2H-MoTe2 (P63/mmc) with As on 1.56% of the Te sites (4.1×10²⁰ cm⁻³) (bulk layered crystal, periodic array of neutral dopants, at the undoped r2SCAN+rVV10 lattice, site symmetry 3m) was studied in r2SCAN+rVV10 (remark: not checked against measurements), where its mean nearest-neighbour distance of arsenic equals 2.533 Å, its off-centre displacement of arsenic equals 0.23 Å, its magnetic moment per impurity atom equals 0.39 Bohr magnetons and its average distance from the original host atom to its nearest neighbors before substitution equals 2.722 Å.